* In1 N1 in P63mc, 90° 1/3⟨1-100⟩ partial dislocation on the basal plane, Burgers vector 1/3⟨1-100⟩, line along ⟨11-20⟩, glide plane (0001), core structure: glide set, with the double-period reconstruction, dipole array with cores 17 Å apart: r2SCAN (remark: not checked against measurements; the cell has little or no gap, so it may not be converged) θ_min at the In core 90 deg, θ_max at the In core 144 deg
* AlSb in F-43m, perfect 60° dislocation, Burgers vector 1/2⟨110⟩, line along ⟨110⟩, glide plane (111), core structure: glide set, with a 5/7 ring and a single period, dipole array with cores 21 Å apart: r2SCAN (remark: not checked against measurements) θ_min at the Sb core 81 deg, θ_max at the Sb core 136 deg, minimum relative change in atomic Voronoi volume at the Sb core, relative to bulk -7.1 %, upper limit of the per-atom Voronoi volume change with respect to the perfect crystal, Sb core 10.9 %